Computed values

| Crystal | Symmetry | Functional | Result |
|---|---|---|---|
| K2O8RbScV2 | P-3m1 | r2SCAN+rVV10 | net magnetization 0.00 μB per atom |
| Ce2O2Sn | I4/mmm | r²SCAN | E_form -2.74 eV/atom |
| Sn3Ti5 | P6_3/mcm | r2SCAN+rVV10 | net magnetization 0.00 μB per atom |
| Li2Mo3S4 | P1 | r2SCAN+rVV10 | calculated electronic band gap 1.55 eV |